DFT results

1. rhombohedral HfTiN2 [R3m, #160]: r2SCAN meta-GGA volume 13.3 Å³ per atom
2. trigonal ZnS [P3m1, #156], -1.2% [0001] uniaxial strain: DFT (PBEsol) mean electron effective mass 0.17 electron masses [experiment: unstrained ZnS (hexagonal (C6v)): electron mass 0.28 m_e (single crystal)]
3. orthorhombic NaFeF3 [Cmcm, #63], spins antiparallel between neighbouring (010) planes: PW91 (remark: doubtful: it includes the strain energy of another functional's geometry) energy relative to the ferromagnetic start -0.09 meV per Fe atom
4. orthorhombic PtPdSnSi [Pmc21, #26], (010) plane strained biaxially by -1%: DFT (PBEsol) volume 17.0 Å³ per atom
5. cubic K2InFeF6 [Fm-3m, #225]: PBE+U lattice constant a 9.038 Å
6. tetragonal Ca2HfZrO6 [I4/m, #87]: SevenNet-0 (machine-learned potential) lowest optical phonon at the zone centre (negative if imaginary) -171.8 cm⁻¹
7. InBPSb [R3m]: r2SCAN0 calculated smallest direct gap 1.929 eV
8. orthorhombic ZrTaTi2Si4 [Pmmm, #47], (100) plane strained biaxially by -2.4%: DFT (PBEsol) density of states within about 0.2 eV of the Fermi level 0.542 states/eV per atom, energy relative to the unstrained cell 12.58 meV/atom, mean in-plane stress, positive in tension -5.274 GPa